| crystal | symmetry | case | method | remark | result |
|---|---|---|---|---|---|
| RuFeP2 | P2_1/m | biaxially strained by +1% in the (001) plane, cell otherwise fixed | GGA-PBEsol | doubtful | E(ε) − E(0) 3.719 meV/atom |
| VNi5Cu2 | I4/mmm | ε_biax = +1.2% in the (001) plane | MACE-MPA-0 (machine-learned potential) | - | E(ε) − E(0) 2.549 meV/atom; average in-plane stress (σ_xx + σ_yy)/2 (tensile > 0) 2.925 GPa |
| C6FI2N3O6 | C2 | uniaxially strained by -1% along [001] | rVV10 | - | E(ε) − E(0) 0.086 meV/atom; longitudinal stress in uniaxial tension (+) or compression (−) -0.169 GPa |
| Ni5Ag3 | Fmmm | -3.6% uniaxial strain along [100] | EAM (force field) | - | E(ε) − E(0) 5.576 meV/atom; longitudinal stress in uniaxial tension (+) or compression (−) -3.975 GPa |
| ordered Cd0.75Mg0.25S0.5Te0.5 | Pmm2 | biaxially strained by +1.6% in the (100) plane, cell otherwise fixed | r²SCAN | - | E(ε) − E(0) 4.431 meV/atom; average in-plane stress (σ_xx + σ_yy)/2 (tensile > 0) 1.649 GPa |
| VW4Ge3 | I4/mcm | ε_biax = -0.75% in the (001) plane | SevenNet-0 (machine-learned potential) | - | E(ε) − E(0) 1.580 meV/atom; average in-plane stress (σ_xx + σ_yy)/2 (tensile > 0) -2.197 GPa |
| Ta5Nb2 | I4/mmm | ε_biax = -4.5% in the (001) plane | r²SCAN | - | E(ε) − E(0) 64.08 meV/atom; average in-plane stress (σ_xx + σ_yy)/2 (tensile > 0) -12.37 GPa |
| Ga3AlAs3Sb | R3m | +1.2% biaxial strain in the (0001) plane | r²SCAN | - | E(ε) − E(0) 3.169 meV/atom; average in-plane stress (σ_xx + σ_yy)/2 (tensile > 0) 1.779 GPa |